r²SCAN run on rhombohedral Zn3In2O4 in R-3m finished: volume = 14 Å³ per atom